First-principles data

Task: estimate the GGA-PBEsol result for Au2AgCuLi4O4 [Fmm2].
Answer: mean distance from Cu to its 2 nearest neighbours 1.865 Å